S substituting for Ru at the Σ7 (321)[-111] symmetric tilt grain boundary in CsCl-type RuAl, Ru substitutional site, 0.9 Å off the boundary plane, 1 solute/1.00 nm² by r2SCAN (remark: not checked against measurements) -> segregation energy from a substitutional site in bulk RuAl (negative if bound) -1.26 eV
P on the Al site at the coincidence interface between RuAl(110) and O-terminated α-quartz SiO₂(0001), solute at an Al site, 0.6 Å from the interface plane, 1.26 nm² of interface per solute atom, matching 10:6 surface unit cells, rotated 0°, SiO₂ at 1.1% and -1% strain by r2SCAN (remark: not checked against measurements; an idealized interface, with no sites tried inside the SiO2; the partner has distorted; may not be fully relaxed; the host has moments that may be an artifact; the interface was relaxed in a higher electronic state) -> segregation energy from a substitutional site in bulk RuAl (negative if bound) -0.06 eV